homogeneous gas reaction RhCl(CO)₂ + GeH₂ → Rh(GeH₂Cl)(CO)₂ (bond insertion) / ωB97X-D3(BJ) / first reactant's reacting Rh–Cl bond length 2.24 Å / Mayer bond order of the first reactant's reacting rhodium–chlorine bond 0.84 / first reactant's Hirshfeld charge on rhodium 0.27 e